DFT results

At the optB88-vdW//r2SCAN+rVV10 level, the reaction Hf(NMe2)4 → Hf(NMe2)3* + NMe2* (Hf(NMe2)4 = tetrakis(dimethylamido)hafnium) at a full inhibitor layer of 1,2,4-triazole (bound by triazole → C2H3N3*; 3.8 per nm²) on bare Ru(0001) (1.57 nm² cell) (remark: not checked against measurements; the inhibitors move aside, over an unknown barrier) shows an E(adsorbed products) − E(separated reactants) of 0.18 eV.
According to optB88-vdW//r2SCAN+rVV10, the reaction [C5H7O2]* + Mo(MeCp)(CO)2(NO) → [C5H7O2]Mo(MeCp)(CO)(NO)* + CO (Mo(MeCp)(CO)2(NO) = dicarbonyl(methylcyclopentadienyl)(nitrosyl)molybdenum) at a full inhibitor layer of acetylacetone (enol) (bound by Hacac → C5H7O2* + ½ H2; 3.3 per nm²) on bare Mo(110) (1.54 nm² cell) (remark: not checked against measurements) has an E(adsorbed products) − E(separated reactants) of 1.52 eV and a reaction energy from the separated reactants to the separated products of 1.54 eV.